Simulation summary

We ran r2SCAN+U on LiCrSi2O6 pyroxene in C2/c (remark: the magnetic order is undecided) and found that its net magnetization is 0.00 μ_B/atom.
We ran r2SCAN meta-GGA on an A15 Ti3Ir(100) slab and found that its surface energy γ is 2.23 J/m².
We ran r2SCAN+rVV10 on V2B3 in Cmcm and found that its bulk modulus K is 297 GPa.
When monoclinic Be16Si16BiAs31 in C2 is calculated with r2SCAN, without spin-orbit coupling, at 300 K, the electron density-of-states effective mass is 0.75 m₀ and the hole density-of-states effective mass is 0.73 m₀.
When the (100) surface of In in Fm-3m is calculated with r2SCAN meta-GGA, the vacuum work function is 3.98 eV. In the lab, In (tetragonal, In type, I4/mmm) shows a work function of 4.08 eV.
When tetragonal CaSc4Au5 intermetallic in P4/mmm is calculated with r2SCAN meta-GGA, the shear modulus is 38 GPa and the Young's modulus E is 101 GPa.
We ran r2SCAN+D4 on trigonal SbTe in P-3m1 and found that its bulk modulus K is 30 GPa.
When AuScS2 in R-3m is calculated with r2SCANh, the cell volume per atom is 22.7 Å³/atom.
We ran the study of adsorption in BEEF-vdW (on RPBE's structures) on the (100) facet of kingstonite (Rh3S4) and found that its BEEF-vdW ensemble uncertainty in the H adsorption energy is 0.07 eV, its BEEF-vdW ensemble uncertainty in the S adsorption energy is 0.17 eV and its Bayesian error estimate (BEEF-vdW) for the difference in hydrogen and sulfur adsorption energies is 0.20 eV.
We ran G₀W₀@r2SCAN on orthorhombic dicalcium stannate in Pbam (start: r²SCAN) and found that its minimum direct G0W0 band gap (r2SCAN starting point) is 5.21 eV and its offset of the smallest direct gap above the band gap in G0W0 starting from r2SCAN is 0.03 eV. Measurements on Ca2SnO4 (Pbam) find a band gap of 5.05 eV.
When orthorhombic GdMg2Rh intermetallic in Cmcm is calculated with r2SCAN meta-GGA, the D_calc is 5.93 g cm⁻³, the E_hull (compound itself excluded from the hull) is 23 meV atom⁻¹, the cohesive energy is 3.67 eV per atom and the DOS at the Fermi level is 0.53 per eV per atom.
We ran r2SCAN+rVV10 on trigonal SrSn2 intermetallic in P-3m1 and found that its bulk modulus K is 40 GPa.
When tetragonal Hf3Ir intermetallic in I-42m is calculated with r2SCAN meta-GGA, the bulk modulus K is 142 GPa.
We ran r2SCAN+U on LuCu4Al7O16 in P2/m and found that its cell volume per atom is 9.8 Å³/atom.
When a β-NbPt3(10-1) slab is calculated with r2SCAN meta-GGA, the vacuum work function is 4.92 eV.
We ran r2SCAN+rVV10 on tetragonal NdBiO2Cl2 in P4/nmm and found that its D_calc is 6.86 g cm⁻³ and its E_hull (compound itself excluded from the hull) is 25 meV atom⁻¹.
We ran r2SCAN meta-GGA on a tetragonal ordered AlAs0.5P0.5(112) slab in P-4m2 and found that its surface energy γ is 0.94 J/m².
When the (11-28) facet of hexagonal thorium nickel phosphide (Th2NiP2) in P6_3/mmc (no spin) is calculated with r2SCAN meta-GGA, the surface energy γ is 1.56 J/m².
When trigonal cobalt palladium antimonide (CoPdSb2) in P-3m1 (compare: mixture) is calculated with BEEF-vdW against the same mixture relaxed again, the formation energy from competing phases (BEEF-vdW) is 17 meV atom⁻¹.
When hexagonal HoMgNi intermetallic in P-62m is calculated with r2SCAN meta-GGA, the bulk modulus K is 73 GPa.
When Y4C5 in Pbam is calculated with r2SCAN, harmonic, the min ω_opt(Γ) (r2SCAN, < 0 if imaginary) is -145 1/cm, the ω_max(Γ) (r2SCAN, no LO-TO splitting) is 1475 1/cm, the lowest wavenumber of the cell-doubling phonons calculated with r2SCAN (negative if imaginary) is -148 1/cm, the max. imag. phonon freq. (r2SCAN, listed as negative, 0 if none) is -148 1/cm and the highest frequency in the r²SCAN phonon dispersion is 1475 1/cm.
We ran r2SCAN+U on the (110) facet of tetragonal copper nickel manganese oxide (CuNiMnO4) in P4_322 and found that its surface energy γ is 1.14 J/m².
When a F interstitial defect in 3R-molybdenum(IV) selenide in R3m is calculated with r2SCAN+rVV10, against HSE06's band edges, the donor CTL below the CB minimum is 1.40 eV.
We ran DFT (PBEsol) on the (1-11) surface of CoNi7Si8 in P-1 (no spin) and found that its vacuum work function is 4.75 eV.
When triclinic zinc iron tantalum nitride (Zn7FeTa16N32) in P1 is calculated with r2SCAN meta-GGA, the cell volume per atom is 11.9 Å³/atom.
When the (131) surface of KCuIn2Se4 in Cmcm is calculated with r2SCAN+rVV10 (remark: perhaps lowered by a distortion), the surface energy γ is 0.42 J/m².
We ran derived from a search for surface states (r2SCAN) on tetragonal hafnium germanate in I4_1/a and found that its surface band gap as a percentage of the bulk gap at the semi-local level is 91 %.
We ran r2SCAN meta-GGA on a C interstitial defect in hexagonal close-packed nickel and found that its single-atom carbon binding energy in the host is -0.77 eV, its volume change on inserting one C atom is 7.3 Å³ and its change in total cell magnetisation on addition of one carbon atom is -2.56 μB.
We ran r2SCAN meta-GGA on rhombohedral nickel copper carbide (Ni24Cu12C) in R-3 (no spin) and found that its cell volume per atom is 10.6 Å³/atom.
We ran r2SCAN+U on tetragonal copper mercury tin oxide (Cu32Hg15SnO64) in I-4 and found that its D_calc is 8.34 g cm⁻³, its E_hull (compound itself excluded from the hull) is 71 meV atom⁻¹ and its DOS at the Fermi level is 0.11 per eV per atom.
When orthorhombic BaMg5Ag2 intermetallic in Immm is calculated with r2SCAN meta-GGA, the cell volume per atom is 25.7 Å³/atom.
When tetragonal ordered Mg0.5Cd0.5Te in P-4m2 is calculated with DD-r2SCANH with spin-orbit coupling, the computed band gap E_g is 2.54 eV.